Computed values

Task: estimate the PBEsol result for CaCrRh2 (P4/mmm).
Answer: mean atomic volume 15.8 Å³/atom